DFT results

At the hybrid DFT (HSE06) level, RhNaS2 [P-3m1] shows an effective mass of electrons of 0.39 mₑ. According to DFT-PBEsol, Sr3Al2O6 [I4/mmm] has an effective mass of electrons of 0.55 mₑ. At the N12 level, ordered In0.875Ga0.125Se [Cm] shows an effective mass of electrons of 0.09 mₑ. At the r2SCAN+D3(BJ) level, WMoS2Te2 [Pm] (remark: doubtful) shows an effective mass of electrons of 0.54 mₑ. According to TASK, a 2D sheet of LaH2Cl [R-3m] (1-layer-thick film) has an effective mass of electrons of 1.70 mₑ. At the DFT-PBEsol level, ordered Na0.5Li0.5VSe1.5S0.5 [C2/m] (remark: doubtful: the gap is so narrow that the bands may be inverted) shows an effective mass of electrons of 0.82 mₑ. According to rev-vdW-DF2, ordered PtS1.5Se0.5 [C2/m] (remark: doubtful) has an effective mass of electrons of 0.60 mₑ. According to DFT-PBEsol, Ga2BaO4 [Fd-3m] has an effective mass of electrons of 0.28 mₑ. According to DFT (LDA), CdBeSSe [P3m1] has an effective mass of electrons of 0.14 mₑ. According to DFT-PBEsol, ordered Al0.5Ga1.5SiO5 [Cm] has an effective mass of electrons of 0.37 mₑ. According to DFT (r2SCAN), Ag3PO3 [R3c] has an effective mass of electrons of 0.47 mₑ. At the r2SCAN+D4+SOC level, BeK2Rb2As2 [R-3m] shows an effective mass of electrons of 0.28 mₑ. At the DFT-PBEsol level, ZnInPS [R3m] shows an effective mass of electrons of 0.11 mₑ. According to r2SCAN+D3(BJ)-ATM, CaP4 [P21/c] has an effective mass of electrons of 0.86 mₑ. At the DFT (r2SCAN) level, ordered CuIn0.5Ga2.5P2S2 [I-42m] shows an effective mass of electrons of 0.15 mₑ. According to DFT-PBEsol, TlLi2AsSe4 [I-42m] has an effective mass of electrons of 0.71 mₑ.